[r²SCAN+rVV10] amorphous Ge–Sb–Se (21 at.% Ge, 6 at.% Sb and 73 at.% Se) (remark: a learned potential made the glass): constant-volume specific heat (harmonic approximation, 100 K) = 0.214 J/g·K, constant-volume specific heat (harmonic approximation, 150 K) = 0.256 J/g·K, constant-volume specific heat (harmonic approximation, 200 K) = 0.277 J/g·K, constant-volume specific heat (harmonic approximation, 250 K) = 0.288 J/g·K, constant-volume specific heat (harmonic approximation, 300 K) = 0.294 J/g·K, constant-volume specific heat (harmonic approximation, 400 K) = 0.301 J/g·K